Calculated properties

underdense amorphous InGaZnO4 of density 4.75 g/cm³, Zn atom (bonded to 4 O at 1.94 to 2.00 Å), defect-free, quenched sample 6 | r2SCAN meta-GGA (remark: such values missed their lab check; a learned potential made the glass) | ⁶⁷Zn NMR quadrupolar coupling parameter C_Q: 9.9 MHz | η_Q: 0.52